Computed values

the aqueous conversion of [In(C3H7NO2)(OH)(H2O)4]²⁺ (octahedral, singlet, ligand bound by 1 carboxyl O, protonated at amine N) to [In(C3H7NO2)(OH)(H2O)3]²⁺ (octahedral, singlet, ligand bound by 2 carboxyl O, protonated at amine N) (balanced by liquid water; ligand, in any protonation state: β-alaninate) was studied in PBE0-D3(BJ)/SMD//B3LYP-D4 with no outer waters (remark: not checked against measurements), where its standard Gibbs energy change (ΔG°, 25 °C) equals 5.3 kJ/mol.
Within r2SCAN-D4/SMD//B3LYP-D4 with no outer waters, the aqueous conversion of [VOF2(H2O)3] (distorted octahedral, doublet) to [VOF2(H2O)2] (trigonal bipyramidal, doublet) (water gained or lost referenced to the liquid) (remark: not checked against measurements) is found to have a standard Gibbs energy change (ΔG°, 25 °C) of -7.6 kJ/mol.
the aqueous conversion of [Ce(NH3)(H2O)8]⁴⁺ (tricapped trigonal prismatic, singlet) to [Ce(NH3)(H2O)7]⁴⁺ (square antiprismatic, singlet) (balanced by liquid water) was studied in PBE0-D3(BJ)/SMD//B3LYP-D4 with no outer waters (remark: not checked against measurements), where its standard Gibbs energy change (ΔG°, 25 °C) equals -1.0 kJ/mol.
Within ωB97M-V/SMD//B3LYP-D4 with no outer waters, the aqueous conversion of [Pb(H2O)6]²⁺ (distorted pentagonal pyramidal, singlet) to [Pb(H2O)3]²⁺ (trigonal pyramidal, singlet) (balanced by liquid water) (remark: not checked against measurements) is found to have a standard Gibbs energy change (ΔG°, 25 °C) of -1.7 kJ/mol.
the aqueous conversion of [Ag(C3H4N2)(H2O)3]⁺ (roughly tetrahedral, singlet, ligand bound by 1 ring N, protonated at ring N) to [Ag(C3H4N2)(H2O)]⁺ (linear, singlet, ligand bound by 1 ring N, protonated at ring N) (balanced by liquid water; ligand, in any protonation state: pyrazole) was studied in LC-ωPBE-D3(BJ)/SMD//B3LYP-D4 with no outer waters (remark: not checked against measurements), where its standard Gibbs energy change (ΔG°, 25 °C) equals -19.8 kJ/mol.
the aqueous conversion of [Mn(NH2OH)2(H2O)4]²⁺ (octahedral, sextet, ligand bound by 1 O on N and 1 amine N, protonated at O on N and amine N) to [Mn(NH2OH)2(H2O)4]²⁺ (octahedral, sextet, ligand bound by 2 O on N, protonated at amine N ×2) (ligand, in any protonation state: hydroxylamine) was studied in ωB97M-V/SMD//B3LYP-D4 with 12 explicit outer waters and a learned potential's vibrations (remark: not checked against measurements; unsure by about 10 kJ/mol), where its standard Gibbs energy change (ΔG°, 25 °C) equals 12.0 kJ/mol.
Within PBE0-D3(BJ)/SMD//B3LYP-D4 with no outer waters, the aqueous conversion of [Cu(C4H4NO2)(H2O)4]⁺ (square pyramidal, doublet, ligand bound by 1 amide N) to [Cu(C4H4NO2)(H2O)5]⁺ (octahedral, doublet, ligand bound by 1 amide N) (balanced by liquid water; ligand, in any protonation state: succinimidate) (remark: not checked against measurements) is found to have a standard Gibbs energy change (ΔG°, 25 °C) of 6.6 kJ/mol.
Within PBE0-D3(BJ)/SMD//B3LYP-D4 with no outer waters, the aqueous conversion of [Bi(NH3)(OH)(H2O)5]²⁺ (distorted pentagonal bipyramidal, singlet) to [Bi(NH3)(OH)(H2O)4]²⁺ (pentagonal pyramidal, singlet) (water gained or lost referenced to the liquid) (remark: not checked against measurements) is found to have a standard Gibbs energy change (ΔG°, 25 °C) of -6.3 kJ/mol.
the aqueous conversion of [InCl(H2O)5]²⁺ (octahedral, singlet) to [InCl(H2O)6]²⁺ (pentagonal bipyramidal, singlet) (balanced by liquid water) was studied in ωB97M-V/SMD//B3LYP-D4 with no outer waters (remark: not checked against measurements), where its standard Gibbs energy change (ΔG°, 25 °C) equals 16.9 kJ/mol.
the aqueous conversion of [Ni(C3H2O4)(H2O)4] (octahedral, triplet, ligand bound by 2 carboxyl O) to [Ni(C3H2O4)(H2O)5] (octahedral, triplet, ligand bound by 1 carboxyl O) (balanced by liquid water; ligand, in any protonation state: malonate) was studied in r2SCAN-D4/SMD//B3LYP-D4 with no outer waters (remark: not checked against measurements), where its standard Gibbs energy change (ΔG°, 25 °C) equals 20.0 kJ/mol.
Within ωB97M-V/SMD//B3LYP-D4 with no outer waters, the aqueous conversion of [Ru(C2H6NO)(H2O)4]²⁺ (octahedral, doublet, ligand bound by 1 alcohol O and 1 amine N) to [Ru(C2H7NO)(OH)(H2O)4]²⁺ (octahedral, doublet, ligand bound by 1 amine N, protonated at alcohol O) (balanced by liquid water; ligand, in any protonation state: ethanolamine) (remark: not checked against measurements) is found to have a standard Gibbs energy change (ΔG°, 25 °C) of 23.5 kJ/mol.
Within PBE0-D3(BJ)/SMD//B3LYP-D4 with no outer waters, the aqueous conversion of [Ce(HO2)3(H2O)3] (roughly tricapped trigonal prismatic, doublet, ligand bound by 3 O and 3 OH, protonated at coordinated O ×3) to [Ce(HO2)3(H2O)] (capped octahedral, doublet, ligand bound by 3 O and 3 OH, protonated at coordinated O ×3) (balanced by liquid water; ligand, in any protonation state: peroxide) (remark: not checked against measurements) is found to have a standard Gibbs energy change (ΔG°, 25 °C) of -3.4 kJ/mol.
the aqueous conversion of [Fe(C4H5NO4)(H2O)3]⁺ (octahedral, sextet, ligand bound by 1 amine N and 2 carboxyl O) to [Fe(C4H5NO4)(H2O)4]⁺ (capped trigonal prismatic, sextet, ligand bound by 1 amine N and 2 carboxyl O) (balanced by liquid water; ligand, in any protonation state: iminodiacetate) was studied in PBE0-D3(BJ)/SMD//B3LYP-D4 with no outer waters (remark: not checked against measurements), where its standard Gibbs energy change (ΔG°, 25 °C) equals 27.8 kJ/mol.
Within ωB97M-V/SMD//B3LYP-D4 with 12 explicit outer waters and a learned potential's vibrations, the aqueous conversion of [Bi(NH3)2(H2O)6]³⁺ (dodecahedral, singlet) to [Bi(NH3)2(H2O)5]³⁺ (pentagonal bipyramidal, singlet) (balanced by liquid water) (remark: not checked against measurements; unsure by about 10 kJ/mol) is found to have a standard Gibbs energy change (ΔG°, 25 °C) of 15.0 kJ/mol.
the aqueous conversion of [Cu(C2HO4)(H2O)2] (roughly seesaw, singlet, ligand bound by 2 carboxyl O, protonated at carboxyl O) to [Cu(C2HO4)(H2O)2] (T-shaped, singlet, ligand bound by 1 carboxyl O, protonated at carboxyl O) (ligand, in any protonation state: oxalate) was studied in ωB97M-V/SMD//B3LYP-D4 with no outer waters (remark: not checked against measurements), where its standard Gibbs energy change (ΔG°, 25 °C) equals 6.1 kJ/mol.
Within PBE0-D3(BJ)/SMD//B3LYP-D4 with no outer waters, the aqueous conversion of [Sb(H2PO4)(OH)2(H2O)2] (roughly square pyramidal, singlet, ligand bound by 1 phosphoryl O, protonated at phosphoryl O ×2) to [Sb(H2PO4)(OH)2(H2O)] (seesaw, singlet, ligand bound by 1 phosphoryl O, protonated at phosphoryl O ×2) (balanced by liquid water; ligand, in any protonation state: phosphate) (remark: not checked against measurements) is found to have a standard Gibbs energy change (ΔG°, 25 °C) of -4.0 kJ/mol.
the aqueous conversion of [Zn(C2H4O7P2)(H2O)4]²⁻ (octahedral, singlet, ligand bound by 2 phosphoryl O, protonated at alcohol O) to [Zn(C2H4O7P2)(H2O)3]²⁻ (square pyramidal, singlet, ligand bound by 2 phosphoryl O, protonated at alcohol O) (balanced by liquid water; ligand, in any protonation state: 1-hydroxyethane-1,1-diphosphonate) was studied in ωB97M-V/SMD//B3LYP-D4 with 12 explicit outer waters and a learned potential's vibrations (remark: not checked against measurements; unsure by about 10 kJ/mol), where its standard Gibbs energy change (ΔG°, 25 °C) equals 18.0 kJ/mol.
Within LC-ωPBE-D3(BJ)/SMD//B3LYP-D4 with no outer waters, the aqueous conversion of [Ru(C10H12N2O8)(H2O)]⁻ (octahedral, doublet, ligand bound by 2 amine N and 3 carboxyl O) to [Ru(C10H12N2O8)(H2O)2]⁻ (octahedral, doublet, ligand bound by 2 amine N and 2 carboxyl O) (balanced by liquid water; ligand, in any protonation state: ethylenediaminetetraacetate) (remark: not checked against measurements) is found to have a standard Gibbs energy change (ΔG°, 25 °C) of 35.2 kJ/mol.
Within LC-ωPBE-D3(BJ)/SMD//B3LYP-D4 with no outer waters, the aqueous conversion of [Zn(C2H5O7P2)(H2O)4]⁻ (octahedral, singlet, ligand bound by 2 phosphoryl O, protonated at alcohol O and phosphoryl O) to [Zn(C2H5O7P2)(H2O)3]⁻ (trigonal bipyramidal, singlet, ligand bound by 2 phosphoryl O, protonated at alcohol O and phosphoryl O) (balanced by liquid water; ligand, in any protonation state: 1-hydroxyethane-1,1-diphosphonate) (remark: not checked against measurements) is found to have a standard Gibbs energy change (ΔG°, 25 °C) of 1.7 kJ/mol.
the aqueous conversion of [Co(HO2)(O2)(H2O)4] (octahedral, quintet, ligand bound by 2 O, protonated at O) to [Co(HO2)(O2)(H2O)3] (octahedral, singlet, ligand bound by 3 O, protonated at O) (balanced by liquid water; ligand, in any protonation state: peroxide) was studied in r2SCAN-D4/SMD//B3LYP-D4 with no outer waters (remark: not checked against measurements; a ligand is largely a radical, so the oxidation state is only formal), where its standard Gibbs energy change (ΔG°, 25 °C) equals 5.6 kJ/mol.
Within ωB97M-V/SMD//B3LYP-D4 with no outer waters, the aqueous conversion of [Cu(CH2N5)(H2O)5]⁺ (octahedral, doublet, ligand bound by 1 ring N) to [Cu(CH2N5)(H2O)4]⁺ (square pyramidal, doublet, ligand bound by 1 ring N) (balanced by liquid water; ligand, in any protonation state: 5-aminotetrazolate) (remark: not checked against measurements) is found to have a standard Gibbs energy change (ΔG°, 25 °C) of 1.8 kJ/mol.
the aqueous conversion of [Hf(C6H5O7)(OH)(H2O)3] (distorted capped trigonal prismatic, singlet, ligand bound by 1 alcohol O and 2 carboxyl O, protonated at carboxyl O) to [Hf(C6H6O7)(OH)2(H2O)] (octahedral, singlet, ligand bound by 1 alcohol OH and 2 carboxyl O, protonated at carboxyl O and coordinated alcohol O) (balanced by liquid water; ligand, in any protonation state: citrate) was studied in PBE0-D3(BJ)/SMD//B3LYP-D4 with no outer waters (remark: not checked against measurements), where its standard Gibbs energy change (ΔG°, 25 °C) equals 0.2 kJ/mol.
the aqueous conversion of [In(NH2OH)2(H2O)4]³⁺ (octahedral, singlet, ligand bound by 2 O on N, protonated at amine N ×2) to [In(NH2OH)2(H2O)5]³⁺ (capped octahedral, singlet, ligand bound by 2 O on N, protonated at amine N ×2) (balanced by liquid water; ligand, in any protonation state: hydroxylamine) was studied in LC-ωPBE-D3(BJ)/SMD//B3LYP-D4 with no outer waters (remark: not checked against measurements), where its standard Gibbs energy change (ΔG°, 25 °C) equals 23.3 kJ/mol.
the aqueous conversion of [Ni(C2H7O7P2)(H2O)5]⁺ (octahedral, triplet, ligand bound by 1 phosphoryl O, protonated at alcohol O and phosphoryl O ×3) to [Ni(C2H7O7P2)(H2O)4]⁺ (octahedral, triplet, ligand bound by 2 phosphoryl O, protonated at alcohol O and phosphoryl O ×3) (balanced by liquid water; ligand, in any protonation state: 1-hydroxyethane-1,1-diphosphonate) was studied in LC-ωPBE-D3(BJ)/SMD//B3LYP-D4 with no outer waters (remark: not checked against measurements), where its standard Gibbs energy change (ΔG°, 25 °C) equals -8.0 kJ/mol.